Calculated properties

1. Mn2FeZn intermetallic (P4mm): r²SCAN nearest neighbours (Fe–Zn) 2.64 Å, nearest neighbours (Mn–Fe) 2.65 Å, nearest neighbours (Mn–Mn) 2.67 Å
2. La6RhIr2Pd intermetallic (R3): r²SCAN theoretical band gap with spin-orbit coupling 0.00 eV